First-principles data

Task: estimate the harmonic transition-state theory on rev-vdW-DF2 result for *CH3 decomposition to *CH2 + *H over Rh(111) already covered by 6.0 CH3/nm² (1.01 nm² of surface per periodic cell) (remark: this method missed its lab check on clean surfaces' barriers; the search may have missed a lower arrangement of the layer).
Answer: log10 of the forward rate constant in s⁻¹ (200 °C) 9.2, log10 of the forward rate constant in s⁻¹ (300 °C) 9.9, log10 of the forward rate constant in s⁻¹ (400 °C) 10.4 and log10 of the backward rate constant in s⁻¹ (300 °C, per site at unit coverages) 7.8